Calculations on Fe4STe3 (Amm2) with r²SCAN (remark: doubtful: it includes the strain energy of another functional's geometry) yield a relative total energy (Pmm2 phase taken as zero) of -4.07 meV per atom.
Calculations on TiSnPb2S6 (Pm) with DFT-LDA (remark: doubtful: it includes the strain energy of another functional's geometry) yield a relative total energy (Pmm2 phase taken as zero) of -4.86 meV per atom.
Calculations on ZnMgO2 (R-3m) with PET-OMAD-S (machine-learned potential) yield a relative total energy (Pmm2 phase taken as zero) of 3.87 meV per atom.
With RPBE, we obtain for Ta2S5 (Pmmn) (remark: doubtful: it includes the strain energy of another functional's geometry) a relative total energy (Pmm2 phase taken as zero) of -184.2 meV per atom.
With GGA-PBEsol, we obtain for wurtzite SiGe (P63mc) a relative total energy (Pmm2 phase taken as zero) of 11.22 meV per atom.
With revTPSS, we obtain for Sr2ZrSnO6 (I4/m) (remark: doubtful: it includes the strain energy of another functional's geometry) a relative total energy (Pmm2 phase taken as zero) of -41.37 meV per atom.
Calculations on Pb2HfTiO6 (P4mm) with r²SCAN (remark: doubtful: it includes the strain energy of another functional's geometry) yield a relative total energy (Pmm2 phase taken as zero) of -5.62 meV per atom.
Calculations on TiZrSr2O6 (I4/m) with MS2 (remark: doubtful: it includes the strain energy of another functional's geometry) yield a relative total energy (Pmm2 phase taken as zero) of -37.50 meV per atom.
Calculations on BaSrZr2O6 (P4/mmm) with GGA-PBEsol (remark: doubtful: it includes the strain energy of another functional's geometry) yield a relative total energy (Pmm2 phase taken as zero) of 0.55 meV per atom.
Calculations on Ta2O5 (Cmmm) with GGA-PBE (remark: doubtful: it includes the strain energy of another functional's geometry) yield a relative total energy (Pmm2 phase taken as zero) of -43.40 meV per atom.
With B3LYP, we obtain for Pb4SSe3 (Pmm2) (relaxed from Pm) (remark: doubtful: it includes the strain energy of another functional's geometry) a relative total energy (Pmm2 phase taken as zero) of -0.14 meV per atom.